We ran HSE06 on r2SCAN geometries on the recoil ejection of HfCl from the surface of a-HfO2, initially bare, after adding HCl at 0.8 nm⁻² (kick along the outward normal to the group HfCl as a whole, which has 5 Hf-O bonds to the surface and whose Hf lies 2.21 Å below the highest atom, 1.19 nm² cell at 0 K) (remark: not checked against measurements; a learned potential made the glass) and found that its ΔE for removal of neutral HfCl to infinity (all atoms frozen) is 19.62 eV.

When an O atom (bonded to 1 Ga and 2 Zn; 2.91 Å from the defect) at an O vacancy holding two H (charge 0; as two H on metals; the missing O was bonded to 1 Ga and 3 Zn; nearest metals Ga at 1.6 Å, Zn at 2.1 Å, Zn at 2.2 Å, Zn at 3.0 Å and Zn at 3.5 Å) in amorphous Ga-Zn-O with Ga:Zn = 1:5 is calculated with r²SCAN (remark: not checked against measurements; a learned potential made the glass; includes a lasting rearrangement of the glass; with the core hole its sign may differ), the initial-state O 1s binding energy relative to the average for oxygen in the defect-free film is -0.26 eV and the defect-induced initial-state shift in the O 1s binding energy of the same atom is -0.07 eV.

We ran ωB97X-D3(BJ) on the transition state of the gas-phase abstraction MoO2Cl2 + GeH3 → MoO2Cl + GeH3Cl (doublet path) and found that its length of the Mo-Cl bond being cleaved is 2.40 Å, its Mayer bond order (MBO) of the Mo–Cl bond being broken is 0.71, its length of the developing germanium–chlorine bond is 2.51 Å and its Mayer bond order of the incipient Ge···Cl bond is 0.41.

We ran harmonic transition-state theory on r2SCAN+rVV10//rev-vdW-DF2 on the reaction Si3H8* → SiH3SiH2SiH2* + H* on Si-terminated C54-TiSi2(111) precovered with 15.4 F per nm² (1.36 nm² cell) (remark: the same calculation in rev-vdW-DF2 missed its lab check on clean surfaces' barriers; the layer has a lower arrangement that the search missed; the surface itself rearranges; counts from the reactant's rearranged layer; may include a further rebuilding of the surface) and found that its log10(reaction probability per collision from the gas) at 300 °C, site blocking by the layer ignored is -15.1.